DFT results

formula, case, method, remark, shortest bond length Ni-Al [Å], longest bond length Ni-Al [Å], shortest bond length Ni-Ni [Å], longest bond length Ni-Ni [Å], bond length Ni-Mg (to the adsorbate) [Å]
clean NiAl(110) surface, "surface Ni atom (bonded to 6 Al and 4 Ni, and to Mg of the adsorbate; 0.1 Å below the adsorbate-free surface's top heavy atom; one of 2 alike) beside intact adsorbed MgCp2, coverage 1.08 × 10¹⁴ cm⁻²", r2SCAN+rVV10, "partly dissociated, with a bond stretched by over 18%", 2.40, 2.50, 2.75, 2.92, 2.87